First-principles data

Q: What does r2SCAN meta-GGA give for Y3CoInS7 in P63?
A: The calculated energy band gap is 0.00 eV.